DFT results

short-circuited TiN(111)/wz-Al0.67Sc0.33N(0001)/TiN(111) heterostructure with each electrode terminated by its Ti plane, 8 cation planes thick, ordered alloy with zigzag chains of the rarer cation, rock-salt TiN strained to fit the film, single domain, with 1/3 F added for each outermost cation at its top interface
functional: r2SCAN+rVV10
remark: not checked against measurements; the electrode is strained by up to 5.6%; an interface reacted; a band edge is near the Fermi level in r2SCAN+rVV10, so carriers may spill into the film; such voltages were far off in lab checks, mostly with the wrong sign
Vbi at D = 0 (top electron barrier minus bottom): -0.37 V

reaction cyclo[C(CH2)CCHCHCH]* → cyclo[CCCHCHCH]* + CH2* on Si-terminated ZrSi2(021) (axes c < a < b)
functional: optB88-vdW//rev-vdW-DF2
remark: the same calculation in rev-vdW-DF2 missed its lab check; the barrier may be far too high, as the path may not begin at the reactant's lowest pose
forward barrier Ea,fwd, referenced to the adsorbed reactant: 1.43 eV

B1 magnesium oxide, complex formed by an O vacancy and a Ga-for-Mg substitution (V_O–Ga_Mg), charge 0, spin 1/2, about C4v symmetry, nucleus: Mg with 5 O at 2.06 to 2.11 Å, 4.03 Å from the atom with the most spin
functional: r2SCAN on HSE06 geometries
²⁵Mg quadrupolar coupling constant CQ: -0.39 MHz
net spin within the atom's Voronoi cell: 0.195 electrons

OH(ads) on Mo3Si(110) with Si termination and a precoverage of 14.8 Si/nm², slab area 1.35 × 10⁻¹⁴ cm² per cell
functional: RPBE//rev-vdW-DF2
remark: the same calculation in rev-vdW-DF2 missed its lab check on clean surfaces; the layer has a lower arrangement that the search missed
formation energy referenced to gas-phase H2O and H2: -0.79 eV
adsorption energy relative to that on the clean surface (positive = destabilized): -0.26 eV

h-boron nitride (#194), complex formed by an O-for-N substitution and an Al-for-B substitution (O_N–Al_B), at the measured lattice, charge -1, atom: O with 2 B at 1.43 Å and 1 Al at 1.91 Å, part of the defect
functional: PBEsol ΔSCF on r2SCAN geometries
remark: such values missed their lab check
O 1s BE shift referenced to the oxygen-on-nitrogen defect with charge +1: -3.58 eV

monoclinic HfO2 (P21/c), C on O's site next to Sn on Hf's site, charge -1, spin 1/2, on the O site with 4 Hf at a mean 2.20 Å, about C1 symmetry, nucleus: O with 3 Hf at 2.08 to 2.14 Å, 2.68 Å from the atom with the most spin
functional: HSE06 hybrid DFT
remark: this charge is never the stable one
isotropic hyperfine parameter a for ¹⁷O: -14.0 MHz
anisotropic ¹⁷O hyperfine coupling constant b (A∥ = a + 2b): -7.25 MHz
e²qQ/h for ¹⁷O: 1.59 MHz
η: 0.60
net spin within the atom's Voronoi cell: 0.044 electrons
net s-electron spin within the atom's projector augmented-wave sphere: 0.002 electrons

interstitial O near the interfaces of the HfO2/SiO2/Si(110) structure, 0.0 Å inside amorphous SiO2 from interface 1 between SiO2 and the upper (110) surface of Si, coordinated by 2 Si (q = +2) or 2 Si (q = 0)
functional: r2SCAN meta-GGA
remark: one site in one model; shallow levels aren't counted
stable charge q for EV ≤ EF ≤ EC of Si: 0.00 e

breaking of the silicon-oxygen (Si-O) bond of Si(CH2NH2)(OH)2-OSiH3, a cluster model of a low-k film or a silane monolayer, by HF in water, microsolvated by 3 extra waters, 1 mol/L etchant, associative route
functional: ωB97M-V/SMD//B3LYP-D4
remark: this method missed its lab check
G(reactant complex) − G(separated reactants) at 25 °C: -32.6 kJ mol⁻¹
ΔG_TS1 relative to the sum of the isolated reactants (Si–F bond making, T = 25 °C): -8.5 kJ mol⁻¹
Gibbs free energy change for forming the intermediate adduct from the separated reactants at 25 °C: -25.1 kJ mol⁻¹
ΔG‡(TS2) with respect to the separated reactants for Si–O bond scission at 25 °C: 14.8 kJ mol⁻¹
Gibbs free energy of the product complex relative to the separated reactants at 25 °C: -8.5 kJ mol⁻¹

one Ti adatom on strained Pt(111) (εxx = εyy = +1.5%)
functional: r2SCAN+rVV10
remark: not checked against measurements; the slab's magnetism may be an artefact
hopping barrier along the easiest diffusion direction: 0.286 eV

vitreous InGaZnO4, reaction In-O + HF → In-F + H-O of one molecule with one In-O bond, for one 2.2 Å bond chosen for a low-energy transition state, attacked In bonded to 5 O, leaving O bonded to 2 Zn and 2 In at 103°, 104° and 105° to that bond
functional: PBE0-D3(BJ) on r2SCAN+rVV10 geometries
remark: a learned potential made the glass
calculated Eg(Γ) before the molecule arrives: 3.24 eV

clean (111) surface of copper, band of the symmetric C-H stretch of CH3 bonded to N (2 modes per cell) at the reacting site after the step SiMe3(NMe2) → SiMe3* + NMe2*, computational cell 0.9 nm² in area
functional: DFT (PBEsol)
remark: not checked against measurements; the product may have lower forms
out-of-plane IR intensity per cell: 0.2 km/mol

clean (111) surface of iridium, surface Ir atom (bonded to 9 Ir, and to O of the adsorbate; 0.1 Å above the adsorbate-free surface's top heavy atom; one of 3 alike) beside intact adsorbed Ti(OMe)4, surface coverage 0.98 nm⁻²
functional: PBEsol ΔSCF on r2SCAN+rVV10 geometries
remark: its lab check passed, but had no case like this
Ir 4f7/2 binding energy (referenced to the Fermi level, calibrated to one measured line): 60.70 eV
Ir 4f7/2 binding energy shift relative to the substrate peak: -0.10 eV

wet-etch step in which HF2⁻, with NH4⁺ present, breaks the Si-Si bond of SiHF-Si on an edge of a ten-atom silicon cluster terminated by H (cluster model of the (100) Si face), in aqueous solution, microsolvated by 3 additional H2O, c(preassociated etchant) = 1 mol/L, associative path
functional: ωB97M-V/C-PCM//B3LYP-D4
remark: this method missed its lab check
G(reactant complex) − G(separated reactants) at 25 °C: 30.2 kJ mol⁻¹
Gibbs free energy of the first transition state (Si-F bond formation and H transfer) relative to the separated reactants at 25 °C: 36.0 kJ mol⁻¹
Gibbs free energy of the first intermediate (adduct) relative to the separated reactants at 25 °C: 22.7 kJ mol⁻¹
relative free energy of the bond-cleaved second intermediate bearing a new group on its center (25 °C, sum of isolated reactants set to zero): 63.3 kJ mol⁻¹
ΔG‡ of TS3 for Si–O formation with H transfer at 25 °C, measured from the separated reactants: 65.8 kJ mol⁻¹
Gibbs free energy of the product complex relative to the separated reactants at 25 °C: -84.8 kJ mol⁻¹

vacant Ge site near the boundary between GeO2 and a Ge(001) substrate, interface 2, 8.4 Å deep in Ge, site with Ge coordination number 4, μe at the VBM of Ge, Ge as the atomic reservoir
functional: HISS
remark: one site in one model; not converged with the cell's size; not checked against measurements
ΔHf (q = +1): 3.92 eV
ΔHf (q = -1): 4.07 eV
ΔHf (q = -2): 4.51 eV
ΔHf (q = -3): 5.30 eV

clean (111) surface of palladium, C atom (bonded to H, O and 2 C) of intact adsorbed iPrOH, surface coverage 0.95 nm⁻²
functional: PBEsol ΔSCF on r2SCAN+rVV10 geometries
remark: not checked against measurements
core-level C 1s binding-energy shift (relative to C bonded to H, O and 2 C in gaseous iPrOH, after adding the adsorbate-free surface's work function): -0.69 eV

tantalum carbide (#225), freestanding (100) thin film (t = 0.22 nm), 1-atomic-layer slab
functional: r2SCAN meta-GGA
remark: this method missed its lab check on elements' work functions; magnetic here, unlike the bulk, perhaps spuriously
electron work function: 4.80 eV